First-principles data

Q: What does HISS give for hexagonal PdTiGe [P-62m, hexagonal]?
A: The DOS near E_F (about ±0.2 eV) is 0.209 states/eV per atom.